When Ca5HfMn4O15 [R-3m] is calculated with r2SCAN, the net spin moment is 0.00 μ_B/atom.
When tetragonal Sn2Co3Mn3 [P-4m2] (-2.4% (001) biaxial strain) is calculated with rSCAN, the net spin moment is 1.82 μ_B/atom.
We ran WC on kagome Sn6Mn6Lu (+1% (0001) biaxial strain) and found that its net spin moment is 1.03 μ_B/atom.
When Mn5FeSn2 [Amm2] (at 15 GPa) is calculated with PBEsol, the net spin moment is 1.16 μ_B/atom.
When La2RuAlO6 [P4/mmm] (at 9 GPa) is calculated with PBE, the net spin moment is 0.05 μ_B/atom.
We ran revPBE on orthorhombic Ni6PtPd [Pmm2] and found that its net spin moment is 0.59 μ_B/atom.
We ran HSE06 on Mn2TiSnO6 [R3] (on the lattice of Mn2ZrSnO6) and found that its net spin moment is 0.00 μ_B/atom.
We ran PBEsol on tetragonal Co4Nb3Ti [P4/mmm] and found that its net spin moment is 0.76 μ_B/atom.
When rhombohedral AlCo8W3 [R3m] is calculated with r2SCAN, the net spin moment is 1.09 μ_B/atom.
When tetragonal MnHfSr2O6 [P4/mmm] (-2.4% (001) biaxial strain) is calculated with RPBE (remark: not the ground state), the net spin moment is 0.30 μ_B/atom.
We ran PW91+U on hexagonal YEuN2 [P-6m2] (under an applied pressure of 5 GPa) and found that its net spin moment is 1.50 μ_B/atom.
When monoclinic CuF2 [P21/c] is calculated with PBE (remark: not the ground state), the net spin moment is 0.33 μ_B/atom.
We ran vdW-DF2 on orthorhombic NbHf2TiO8 [Cmm2] (under +1.5% shear between [001] and [100]) and found that its net spin moment is 0.08 μ_B/atom.
When rhombohedral Fe9Y4Ge2Si3 [R-3m] is calculated with PBE, the net spin moment is 0.23 μ_B/atom.
We ran r2SCAN+rVV10 on monoclinic MnWO4 (manganese tungsten oxide) [P2/c] (+4.5% (100) biaxial strain) and found that its net spin moment is 0.83 μ_B/atom.
We ran HSE06 on monoclinic NiMgPd2O4 [C2/m] and found that its net spin moment is 0.06 μ_B/atom.